formula; case; functional; remark; result
gallium zinc oxide (amorphous, 1 Ga per 2 Zn); Ga atom (bonded to 4 O at 1.79 to 1.92 Å), quenched sample no. 2, free of defects; LAK on r2SCAN geometries; "such values missed their lab check; a learned potential made the glass"; quadrupole coupling C_Q of ⁷¹Ga 19.4 MHz
HfF4(100) with an extra HfF4 formula unit; reaction Hf(CH3)* + 3 F* → HfF3(CH3)(g) at the added Hf atom (originally bonded to 6 F), cell area 1.52 nm²; HSE06-D3(BJ)//r2SCAN+rVV10; not checked against measurements; desorption energy of the etch product 1.63 eV